DFT results

When a Xe atom (in FXe; bonded to F, and to O of the surface) of reacted XeF2 (split into FHOXe (with OH from the slab, with no bond to the surface) and F (on Si)) on α-cristobalite SiO2(101) with 4.9 single silanols per nm² (coverage 0.61 per nm²) is calculated with r²SCAN ΔSCF on r²SCAN+rVV10 geometries (remark: not checked against measurements; other products may be lower), the initial-state part of the Xe 3d5/2 shift (relative to Xe bonded to 2 F in gaseous XeF2) is -0.60 eV.
When a Xe atom (no bond to the surface) of reacted XeF2 (split into Xe (with no bond to the surface) and 2 × F (on Al)) on clean NiAl(110) (areal coverage of 1.08 per square nanometer) is calculated with r²SCAN ΔSCF on r²SCAN+rVV10 geometries (remark: not checked against measurements; other products may be lower), the initial-state part of the Xe 3d5/2 shift (relative to Xe bonded to 2 F in gaseous XeF2, after adding the adsorbate-free surface's work function) is -3.04 eV.